Simulation summary

[transition-state theory on r²SCAN+rVV10] amorphous Al2O3 with 7.2 F per nm², reaction Mo(PhEt)2 → Mo(PhEt)* + PhEt (Mo(PhEt)2 = bis(ethylbenzene)molybdenum), 2.22 nm² cell, gas at 10 Pa (remark: this method missed its lab check on sticking probabilities; a higher saddle may lie on the way; a lower path may exist; a structure isn't fully relaxed; one patch of a glass that a learned potential made; the saddle covers only part of the step; the slab has a lower form): decadic logarithm of the reaction probability per incident molecule at 250 °C = -16.1
[transition-state theory on rev-vdW-DF2//r²SCAN+rVV10 (no better than guessing on published processes)] bare Cu(111) versus 4H-SiC(0001), with one H on each top Si atom, initial uptake of tetrakis(ethylmethylamido)hafnium with no inhibitor, precursor at 10 Pa (remark: this method missed its lab check on sticking probabilities; first steps on ideal surfaces, not a film's selectivity; this approach missed its lab check on selectivity; uptake on Cu(111) may be too high; uptake on H-terminated SiC may be too low): log10(r(Cu(111))/r(H-terminated SiC)) at 150 °C = 24.2, log10(r(Cu(111))/r(H-terminated SiC)) at 250 °C = 20.9, log10(r(Cu(111))/r(H-terminated SiC)) at 350 °C = 17.8
[transition-state theory on optB88-vdW//r²SCAN+rVV10 (no better than guessing on published processes)] bare β-Mo2N(001) versus amorphous HfO2 with 6.7 OH per nm², initial uptake of tetrakis(dimethylamido)hafnium with no inhibitor, precursor at 10 Pa (remark: r2SCAN+rVV10 missed its lab check on sticking probabilities; first steps on ideal surfaces, not a film's selectivity; one patch of a glass that a learned potential made; the slab has a lower form; this approach missed its lab check on selectivity; uptake on Mo2N(001) may be too high): decades of uptake selectivity, Mo2N(001) over HfO2, at 150 °C = 0.0, decades of uptake selectivity, Mo2N(001) over HfO2, at 250 °C = 0.0, decades of uptake selectivity, Mo2N(001) over HfO2, at 350 °C = 0.0
[transition-state theory on optB88-vdW//r²SCAN+rVV10] pristine W(110), reaction MoCp2H2 → MoH(C5H5)2* + H* (MoCp2H2 = bis(cyclopentadienyl)dihydridomolybdenum) at a full inhibitor layer of butanethiol (bound by BuSH → C4H9S* + ½ H2; 6.1 per nm²), less one molecule per cell,, 1.48 nm² cell, gas at 10 Pa (remark: not checked against measurements; from a constrained structure, not a true saddle; other bonds change too; the inhibitors move aside, over an unknown barrier; the reference layer relaxed to a lower form; the top may be a constrained point on the way into the layer; with estimated vibrations): base-10 logarithm of the unimolecular rate constant from the adsorbed state in s⁻¹ at 250 °C = -7.4
[rev-vdW-DF2//r²SCAN+rVV10] Cl/NH-terminated β-Si3N4(0001) (6.0 Cl nm⁻², 6.0 NH nm⁻²), reaction Ru(tmm)(CO)3 → Ru(tmm)(CO)2* + CO (Ru(tmm)(CO)3 = tricarbonyl(trimethylenemethane)ruthenium), 1.50 nm² cell (remark: r2SCAN+rVV10 missed its lab check on barriers): reaction barrier from the adsorbed state = 1.84 eV, saddle-point energy relative to the isolated reactants = 1.52 eV
[optB88-vdW//r²SCAN+rVV10] (-111) facet of monoclinic HfO2 bearing 2.3 terminal and 2.3 bridging hydroxyl (OH) groups per square nanometer, reaction MoO2Cl2 → MoO2Cl* + Cl* at a full inhibitor layer of butanethiol (bound by BuSH + OH* → C4H9S* + H2O; 3.8 per nm²), 1.31 nm² cell (remark: not checked against measurements; the top may be a constrained point on the way into the layer; the top of the way in, as none of the reaction's own was located): saddle-point energy relative to the isolated reactants = -0.48 eV
[ωB97M-V//r²SCAN+rVV10] chlorine-functionalized SiO2(101) in the α-cristobalite phase with 4.9 Cl per nm², reaction MoOCl4 → MoOCl4* (with its Mo=O added across a bond of the surface's Si, which opens), 1.63 nm² cell (remark: r2SCAN+rVV10 missed its lab check on barriers): reaction barrier from the adsorbed state = 2.57 eV, saddle-point energy relative to the isolated reactants = 2.02 eV
[transition-state theory on rev-vdW-DF2//r²SCAN+rVV10] bare Cu(111), reaction C6H9* + H2O → BuCCH + OH* at a full inhibitor layer of 1-hexyne (bound by BuCCH → C6H9* + ½ H2; 6.1 per nm²), 1.48 nm² cell, gas at 10 Pa (remark: r2SCAN+rVV10 missed its lab check on layers' densities and losses; other bonds change too): Ea for desorption of the gaseous product (Arrhenius, 250 °C) = 1.13 eV, log10[k_des(product) (s⁻¹)] at 250 °C = 8.9
[ωB97M-V//r²SCAN+rVV10] NH2- and H-passivated Si(100)-(2×1) with one of each on every dimer and the NH2 groups lined up on a single side of the row, reaction Si-H* + Ru(dmbd)(CO)3 → Si-Ru(CO)3(dmbd·H)* (Ru(dmbd)(CO)3 = tricarbonyl(2,3-dimethylbutadiene)ruthenium), 1.18 nm² cell (remark: r2SCAN+rVV10 missed its lab check on barriers; the saddle may be that of another motion): reaction barrier from the adsorbed state = 1.72 eV, saddle-point energy relative to the isolated reactants = 1.06 eV
[transition-state theory on rev-vdW-DF2//r²SCAN+rVV10] clean (100) surface of TiN, reaction LaCp3 → C15H14La* + H* (by C-H scission, on the surface's metal atoms; LaCp3 = tris(cyclopentadienyl)lanthanum) at a full inhibitor layer of butanethiol (bound by BuSH → C4H9S* + ½ H2; 5.6 per nm²), less one molecule per cell,, 1.78 nm² cell, gas at 10 Pa (remark: not checked against measurements; from a constrained structure, not a true saddle; the inhibitors move aside, over an unknown barrier; the reference layer relaxed to a lower form; with estimated vibrations): base-10 logarithm of the unimolecular rate constant from the adsorbed state in s⁻¹ at 250 °C = -21.8
[optB88-vdW//r²SCAN+rVV10] pristine Ru(0001), reaction RuO4 → RuO4* (between the inhibitors) at a full inhibitor layer of 1-octanethiol (bound by OctSH → C8H17S* + ½ H2; 5.7 per nm²), 1.57 nm² cell (remark: not checked against measurements; the inhibitors move aside, over an unknown barrier): final-state energy with products adsorbed, relative to reactants at infinite separation = -2.04 eV
[transition-state theory on optB88-vdW//r²SCAN+rVV10] a-MoO3 with 4.1 OH/nm² (Mo native oxide model), reaction [C2H5O]* + HfCl4 → Cl* + [C2H5O]HfCl3 at a full inhibitor layer of ethanol (bound by EtOH + OH* → C2H5O* + H2O; 3.4 per nm²), less one molecule per cell,, 1.46 nm² cell, gas at 10 Pa (remark: not checked against measurements; no saddle was found; one patch of a glass that a learned potential made; the products lie above the transition state; with estimated vibrations): log10 of the forward turnover frequency in s⁻¹ at 250 °C, neglecting the reverse reaction = 4.1
[transition-state theory on r²SCAN+rVV10] bare C54-TiSi2(001), reaction C4H9S* + H2 → BuSH + H* at a full inhibitor layer of butanethiol (bound by BuSH → C4H9S* + H*; 5.1 per nm²), 1.57 nm² cell, gas at 10 Pa (remark: this method missed its lab check on layers' densities and losses; a higher saddle may lie on the way; the loss may only thin the layer; the slab has a lower form): log10 of the site-normalised net rate (s⁻¹) at 150 °C, parallel reactions not considered = -13.2, log10 of the site-normalised net rate (s⁻¹) at 250 °C, parallel reactions not considered = -9.1, log10 of the site-normalised net rate (s⁻¹) at 350 °C, parallel reactions not considered = -6.3, log10 of the site-normalised net rate (s⁻¹) at 450 °C, parallel reactions not considered = -4.4
[rev-vdW-DF2//r²SCAN+rVV10] amorphous Si2N2O surface terminated with 1.7 NH2, 3.4 OH and 3.4 NH groups per nm², reaction O-[C3H9Si]* + Ru(EtCp)2 → O-Ru(EtCp)* + [C3H9Si]EtCp (Ru(EtCp)2 = bis(ethylcyclopentadienyl)ruthenium) at a full inhibitor layer of (dimethylamino)trimethylsilane (bound by SiMe3(NMe2) + H* → SiC3H9* + C2H7N; 2.5 per nm²), less one molecule per cell,, 1.18 nm² cell (remark: not checked against measurements; its edge-sharing tetrahedra may be unusually reactive; one patch of a glass that a learned potential made; the slab has a lower form): final-state energy with products adsorbed, relative to reactants at infinite separation = 3.06 eV, E(separated products) − E(separated reactants) = 3.37 eV
[transition-state theory on optB88-vdW//r²SCAN+rVV10] AlN(0001), with NH2 on three in four of the top Al atoms and NH3 on the rest, carrying the product of Ru(PhEt)(Et-chd) → Ru(PhEt)* + Et-chd, H2 adsorbed, 1.00 nm² cell (remark: not checked against measurements; includes a rearrangement of the surface; the polar slab has an unscreened field; the precursor's own reaction is doubtful): Arrhenius desorption activation energy of the intact molecule at 250 °C = 0.05 eV, common logarithm of k_des in s⁻¹ for the molecularly adsorbed species leaving intact at 150 °C = 11.6, common logarithm of k_des in s⁻¹ for the molecularly adsorbed species leaving intact at 250 °C = 11.7, common logarithm of k_des in s⁻¹ for the molecularly adsorbed species leaving intact at 350 °C = 11.8, common logarithm of k_des in s⁻¹ for the molecularly adsorbed species leaving intact at 450 °C = 11.8
[optB88-vdW//r²SCAN+rVV10] bare (010) surface plane of NiSi (Pnma indexing, shortest cell edge along b), MoO2Cl2 adsorbed on a full inhibitor layer of butanethiol (bound by BuSH → C4H9S* + H*; 4.4 per nm²), less one molecule per cell,, 1.13 nm² cell (remark: not checked against measurements; it binds more strongly between the inhibitors; the reference layer relaxed to a lower form; the slab has a lower form): molecular adsorption energy (negative if bound) = -0.74 eV
[RPBE//r²SCAN+rVV10] bare NiAl(110), reaction Ru(EtCp)2 → Ru(EtCp)* + EtCp* (Ru(EtCp)2 = bis(ethylcyclopentadienyl)ruthenium), 0.92 nm² cell (remark: r2SCAN+rVV10 missed its lab check on barriers; a lower path may exist; crowded by its periodic images): reaction barrier from the adsorbed state = 2.31 eV, saddle-point energy relative to the isolated reactants = 2.69 eV
[optB88-vdW//r²SCAN+rVV10] adsorbate-free (111) surface of CoSi2 whose outermost trilayer is Si-Co-Si, reaction RuO4 → RuO3* + O* (with further changes of bonds), 1.10 nm² cell (remark: r2SCAN+rVV10 missed its lab check on barriers; a higher saddle may lie on the way; a structure isn't fully relaxed; other bonds change too): saddle-point energy relative to the isolated reactants = -5.92 eV, highest barrier measured from an on-path minimum = 0.45 eV
[transition-state theory on r²SCAN+rVV10] hydroxylated hexagonal La2O3(0001), with 10.0 OH per nm², reaction C4H9S* + H* → BuSH at a full inhibitor layer of butanethiol (bound by BuSH + OH* → C4H9S* + H2O; 5.8 per nm²), 1.20 nm² cell (remark: this method missed its lab check on layers' densities and losses; the loss may only thin the layer; the slab has a lower form; the surface has many forms, and lower ones may exist): log10 of the site-normalised net rate (s⁻¹) at 150 °C, parallel reactions not considered = 1.7, log10 of the site-normalised net rate (s⁻¹) at 250 °C, parallel reactions not considered = 4.9, log10 of the site-normalised net rate (s⁻¹) at 350 °C, parallel reactions not considered = 6.9, log10 of the site-normalised net rate (s⁻¹) at 450 °C, parallel reactions not considered = 8.0
[optB88-vdW//r²SCAN+rVV10] hydroxylated (-111) surface of monoclinic ZrO2, with 4.5 bridging OH groups per nm², reaction MoO2(acac)2 → MoO2(acac)* + acac* (MoO2(acac)2 = bis(acetylacetonato)dioxomolybdenum), 1.33 nm² cell (remark: r2SCAN+rVV10 missed its lab check on barriers; a lower path may exist; the saddle may be that of another motion): saddle-point energy relative to the isolated reactants = -1.20 eV
[HSE06-D3(BJ)//r²SCAN+rVV10] wz-CoO(0001) with 5.7 bridging OH nm⁻², as a model of the native oxide on cobalt, reaction O-H* + Mo(NtBu)2(NMe2)2 → O-Mo(NtBu)(NHtBu)(NMe2)2* (Mo(NtBu)2(NMe2)2 = bis(tert-butylimido)bis(dimethylamido)molybdenum), 1.40 nm² cell (remark: r2SCAN+rVV10 missed its lab check on barriers): reaction barrier from the adsorbed state = 0.51 eV, saddle-point energy relative to the isolated reactants = -1.12 eV
[transition-state theory on optB88-vdW//r²SCAN+rVV10] Si0.5Ge0.5(100)-(2×1) slab with one H adsorbed on each atom of the surface dimers, reaction Si-H* + B2H6 → Si-B2H5* + H2, 1.22 nm² cell, gas at 10 Pa (remark: r2SCAN+rVV10 missed its lab check on sticking probabilities; an approximate top, which may be no true saddle; one random arrangement of the alloy; with estimated vibrations): base-10 logarithm of the unimolecular rate constant from the adsorbed state in s⁻¹ at 250 °C = -4.3
[RPBE//r²SCAN+rVV10] disordered RuO2/Ru(0001) with 3.8 OH nm⁻², a stand-in for ruthenium's native oxide, reaction O-H* + RuCp2 → O-Ru(C5H5)* + CpH (RuCp2 = bis(cyclopentadienyl)ruthenium), 1.57 nm² cell (remark: r2SCAN+rVV10 missed its lab check on barriers; its electronic state is in doubt; one patch of a glass that a learned potential made): reaction barrier from the adsorbed state = 1.93 eV, saddle-point energy relative to the isolated reactants = 2.34 eV
[transition-state theory on optB88-vdW//r²SCAN+rVV10] pristine Ta(110), reaction SiMe3(NMe2) → C5H14NSi* + H* (by C-H scission; SiMe3(NMe2) = (dimethylamino)trimethylsilane), 1.23 nm² cell, gas at 10 Pa (remark: r2SCAN+rVV10 missed its lab check on sticking probabilities): log10 of the site-normalised net rate (s⁻¹) at 150 °C, parallel reactions not considered = 3.9, log10 of the site-normalised net rate (s⁻¹) at 250 °C, parallel reactions not considered = 2.8, log10 of the site-normalised net rate (s⁻¹) at 350 °C, parallel reactions not considered = 1.9, log10 of the site-normalised net rate (s⁻¹) at 450 °C, parallel reactions not considered = 1.3